| Compound | Symmetry | Case | Theory | Remark | Frequency of the highest optical mode at Γ in the computed cell [cm^-1] |
|---|---|---|---|---|---|
| intermetallic Ag2In5Sn | P4mm | - | PET-MAD-S 1.6 (machine-learned potential) | - | 117.9 |
| ordered InP0.5Sb0.5 | P-4m2 | - | PBEsol | - | 275.2 |
| CsLaHf2O6 (cesium lanthanum hafnium oxide) | Amm2 | - | MACE-MPA-0+D3(BJ) (machine-learned potential) | - | 744.2 |
| Mo2NiAg | Pmm2 | - | EAM (force field) | - | 204.0 |
| ordered Mg0.5Zn0.5SiO3 | Cm | 1 + 1 superlattice | rigid-ion Morse (force field) | doubtful: it relaxed to a cell whose proportions differ from the given one's by over 8% | 967.9 |
| Cd2Sn2SSe2Te | Pmm2 | 2 + 2 superlattice | LDA | - | 177.4 |
| Cr4CN3 | Cmmm | - | MACE-MPA-0 (machine-learned potential) | not the ground state | 555.4 |
| gadolinium scandium oxide | P3m1 | 1 + 1 superlattice | rigid-ion Morse (force field) | doubtful: it relaxed to a cell whose proportions differ from the given one's by over 8% | 686.1 |
| ordered NaSbS1.5Se0.5 | Imm2 | - | PET-OMAD-S (machine-learned potential) | - | 259.1 |